First-principles data

According to optB88-vdW//rev-vdW-DF2, cyclo[CH(SiH)CHCHCHCH](ads) on HfSi(210) (Si-terminated, axis convention b < c < a) (remark: the same calculation in rev-vdW-DF2 missed its lab check) has a formation energy (against SiH4(g), CH4(g) and H2(g)) of 4.67 eV.